Calculated properties

r²SCAN+SOC run on W4Mo5 [I4/mmm] finished: DOS within ~0.2 eV of E_F = 0.481 states/eV per atom
r²SCAN+D3(BJ)-ATM run on orthorhombic TiNb2Mo3 [Cmm2] finished: DOS within ~0.2 eV of E_F = 0.954 states/eV per atom
LDA run on tetragonal Ti2As [I4/mmm], (001) surface plane, d_slab = 7.0 Å finished: DOS within ~0.2 eV of E_F = 1.310 states/eV per atom
r²SCAN run on tetragonal LaZrPd2 [P4/mmm], (110) surface plane, d_slab = 7.1 Å (remark: doubtful) finished: DOS within ~0.2 eV of E_F = 0.663 states/eV per atom
LDA run on monoclinic PtAuAg2 [C2/m], (010) surface plane, d_slab = 5.6 Å finished: DOS within ~0.2 eV of E_F = 0.342 states/eV per atom
r²SCAN run on orthorhombic HfTaW2Si2 [Fmm2], (110) surface plane, d_slab = 6.5 Å finished: DOS within ~0.2 eV of E_F = 0.594 states/eV per atom
r²SCAN run on tetragonal ScTiP [P4/nmm] finished: DOS within ~0.2 eV of E_F = 0.857 states/eV per atom
GGA-PBEsol run on tetragonal NiAu2Zn3 [P4/mmm], (110) surface plane, d_slab = 8.5 Å (remark: doubtful) finished: DOS within ~0.2 eV of E_F = 0.425 states/eV per atom
HSE run on rhombohedral Ni3Cu [R-3m], (11-20) surface plane, d_slab = 3.7 Å finished: DOS within ~0.2 eV of E_F = 0.218 states/eV per atom, spin polarization near the Fermi level = -16.93 %, largest atomic spin magnetic moment = 1.213 Bohr magnetons
HISS run on Ca2PtP [Amm2], (010) surface, 4.3 Å film finished: DOS within ~0.2 eV of E_F = 0.739 states/eV per atom
r²SCAN run on Ni3AuInBi [P3m1], (11-20) surface, 4.4 Å film finished: DOS within ~0.2 eV of E_F = 0.849 states/eV per atom
optPBE-vdW run on trigonal Mg6Pt2Ag [P-3m1], (10-11) surface plane, d_slab = 14.4 Å finished: DOS within ~0.2 eV of E_F = 0.413 states/eV per atom